Calculated properties

Formula  Space group  Theory  Result
CN3Zr4  Pm-3m  r2SCAN meta-GGA  shear modulus μ 171 GPa; modulus of elasticity in tension 420 GPa; Poisson's ratio σ 0.23; mass per unit volume 7.07 g/cm3; bulk modulus 256 GPa; universal anisotropy index (5G_V/G_R + K_V/K_R − 6) 0.15
Ag4Ba2GaZn3  P-4m2  r2SCAN meta-GGA  reflectivity for light of wavelength 450 nm 72 %; reflectivity for light of wavelength 550 nm 76 %; reflectivity for light of wavelength 633 nm 70 %; reflectivity for light of wavelength 650 nm 69 %